HSE06 on r2SCAN geometries run on amorphous InGaZnO4 of low density (5.24 g/cm³), In atom (bonded to 6 O at 2.10 to 2.39 Å), defect-free, quenched sample 7 (remark: such values missed their lab check, which had only other elements; a learned potential made the glass) finished: quadrupole coupling C_Q of ¹¹⁵In = 148 MHz